Calculated properties

crystal; space group; method; result
YLuO₂H₂; P-4m2; MACE-MPA-0 (machine-learned potential); "Hill shear modulus 76.63 GPa; Hill-averaged Young's modulus 194.0 GPa; elastic stiffness constant C11 236.4 GPa; elastic stiffness constant C12 96.45 GPa; elastic stiffness constant C13 78.28 GPa; elastic stiffness constant C33 264.7 GPa"
AlB₄N₅; I-4m2; GFN1-xTB (tight binding); "Hill shear modulus 222.4 GPa; Hill-averaged Young's modulus 534.2 GPa; elastic stiffness constant C11 669.8 GPa; elastic stiffness constant C12 65.28 GPa; elastic stiffness constant C13 165.0 GPa"